SnGeSSe (Pm) (+1.5% shear strain between [100] and [001]) was studied in r²SCAN+rVV10, where its calculated band gap equals 0.5 eV. C4H9N (P21/c) was studied in r²SCAN+rVV10, where its calculated band gap equals 4.5 eV. ScAgSe2 (P212121) was studied in GW (G0W0@r²SCAN), where its calculated band gap equals 1.9 eV. Within DFT-HSE06, Cs2CuIrCl6 (Fm-3m) is found to have a calculated band gap of 2.0 eV.